Computed values

Compound, Space group, System, Functional, Work function [eV], observed
Sc-Ir-Al compound Sc₂Ir₃Al, Cmmm, (1 5 1)-oriented surface, r2SCAN, 4.02, -
α-zirconium(112̄2), P6₃/mmc, -, r2SCAN, 3.53, Zr (P63/mmc): work function = 4.05 eV (thermionic)
La-Ni-Cu compound LaNi₃Cu₂, P6/mmm, "(213̄2)-oriented surface, without spin polarization", r2SCAN, 3.74, -
Y₃GeS₂(101̄2), P3̄m1, -, r2SCAN+rVV10, 3.08, -